Calculated properties

near-interfacial V_O defect with one N atom added, a-SiO<sub>2</sub> on a-InGaZnO<sub>4</sub>, model #2, depth in a-InGaZnO<sub>4</sub> = 0.5 Å, relative to interface 2
functional: HSE06
remark: one site in one model; the glass itself may hold the carrier; includes a wider rearrangement of the stack; an unsure charge correction; this method missed its lab check
+5/+4 CTL referenced to the VBM of amorphous InGaZnO<sub>4</sub>: 0.47 eV

V_O+NH near the interface of amorphous Al<sub>2</sub>O<sub>3</sub> on amorphous InGaZnO<sub>4</sub>, depth in a-InGaZnO<sub>4</sub> = 6.4 Å, relative to interface 1
functional: r2SCAN
remark: one site in one model; one charge is only metastable; the glass itself may hold the carrier; the passivant doesn't stay bonded at the defect; includes a wider rearrangement of the stack; an unsure charge correction; its depth differs with its charge; the same calculation in HSE06 missed its lab check
+4/+3 CTL referenced to the VBM of amorphous InGaZnO<sub>4</sub>: 1.53 eV